{"compound": "gas-phase reaction AlMeCl2 + HF → AlFCl2 + CH4", "method": "transition-state theory on r²SCAN-D4//PBE0-D3(BJ)", "remark": "not checked against measurements; the reactants first form a complex; the barrier from the reactants' complex may be much higher", "decadic logarithm of the rate per molecule (s⁻¹) at T = 200 °C with 100 Pa of the co-reactant": 5.8, "decadic logarithm of the rate per molecule (s⁻¹) at T = 300 °C with 100 Pa of the co-reactant": 5.2, "decadic logarithm of the rate per molecule (s⁻¹) at T = 400 °C with 100 Pa of the co-reactant": 4.8}
{"compound": "the gas-phase reaction Fe(iPr-amd)3 + H2O → Fe(OH)(iPr-amd)2 + HiPr-amd", "system": "iPr-amd: N,N'-diisopropylacetamidinato", "method": "transition-state theory on ωB97M(2)//PBE0-D3(BJ)", "remark": "not checked against measurements; a ground state's spin is unsure; the barrier from the reactants' complex may be much higher", "decadic logarithm of the rate per molecule (s⁻¹) at T = 200 °C with 100 Pa of the co-reactant": -2.9, "decadic logarithm of the rate per molecule (s⁻¹) at T = 300 °C with 100 Pa of the co-reactant": -2.1, "decadic logarithm of the rate per molecule (s⁻¹) at T = 400 °C with 100 Pa of the co-reactant": -1.6}